At the DFT-LDA level, a (100) slab of Ir2BaAs2 in I4/mmm (8.1 Å film) shows a WF of 3.8 eV. At the r2SCAN meta-GGA level, TiIrCoAl in P4mm shows a cell parameter a of 3.017 angstrom, a c-axis lattice parameter of 5.799 angstrom, a calculated density of 10.25 g/cm^3, a ⟨dNN⟩ of 2.547 angstrom and a smallest interatomic separation of 2.515 angstrom. According to AM05, Ti4Pb3SrO12 in Amm2 has a computed maximum bandgap in the neighbourhood of the Fermi energy of 1.940 eV and a computed ε(lowest unoccupied) − ε(highest occupied) of 1.940 eV. According to DFT-LDA, a (110) slab of Bi2InY in P4/mmm (8.8 Å film) (remark: doubtful) has a D(E) averaged from about 0.2 eV below to about 0.2 eV above EF of 0.527 states/eV per atom. According to PBEsol+D3(BJ), a sheet of Bi2O2ClBr in P4mm (2 layers) has a computed band gap of 2.2 eV. At the PET-OMat-S (machine-learned potential) level, Cd substituting for Nb (site 2 of 2) in monoclinic NbTe2 in C2/m (1 in 9) shows a substitutional energy of 1.9 eV. At the DFT (PBEsol) level, a (110) slab of Nb2TiCN2 in I4/mmm (6.5 Å film) shows a computed band gap of 0.0 eV. At the r2SCAN meta-GGA level, a neutral strontium vacancy (V_Sr) (site 2 of 2) in Cu2FeSr3O9 in P-3 (45-atom cell, from the pure elements) shows a formation energy of 10.0 eV. At the SCAN level, AlInCu2Se4 in I-42m shows a computed maximum bandgap in the neighbourhood of the Fermi energy of 0.370 eV and a computed ε(lowest unoccupied) − ε(highest occupied) of 0.370 eV. According to r2SCAN+D3(BJ)-ATM, a tellurium dopant on a bromine site (Te_Br) in a sheet of CuC2NH2Br (25% Te) has a computed maximum bandgap in the neighbourhood of the Fermi energy of 0.901 eV and a computed ε(lowest unoccupied) − ε(highest occupied) of 0.000 eV. According to TM, Zr2ScMg in Pmm2 has a D(E) averaged from about 0.2 eV below to about 0.2 eV above EF of 0.986 states/eV per atom and a ⟨vF⟩ of 2.305 10⁵ m/s. According to DFT (PBEsol), a lead dopant on a germanium site (Pb_Ge) in GaMnGe in P4/nmm (1 in 8) has a cell parameter a of 3.921 angstrom, a c-axis lattice parameter of 5.799 angstrom, a doped-site bond distance d_avg, averaged over the 9 nearest neighbours of 2.765 angstrom and a relative variation of the volume per atom of 3.117 %. At the r2SCAN meta-GGA level, a neutral selenium vacancy (V_Se) (site 2 of 4) in Cd3Mg2SSe4 in Cm (30-atom cell, from the pure elements) shows a formation energy of 3.0 eV. At the HSE06 hybrid DFT level, a thallium dopant on a gallium site (Tl_Ga) in SnGa2MgAs4 in I-42m (1 in 8) shows a computed maximum bandgap in the neighbourhood of the Fermi energy of 0.978 eV and a computed ε(lowest unoccupied) − ε(highest occupied) of 0.978 eV. At the HSE06 hybrid DFT level, a neutral bismuth-on-sodium antisite (Bi_Na) (site 1 of 2) in InBiNa2Se4 in P2/m (32-atom cell, from the pure elements) (remark: doubtful: it includes the strain energy of another functional's geometry) shows a formation energy of 2.9 eV. At the DFT (PBEsol) level, a rhodium dopant on an yttrium site (Rh_Y) in M'-type TaYO4 (1 in 4) shows a substitutional energy of 9.1 eV.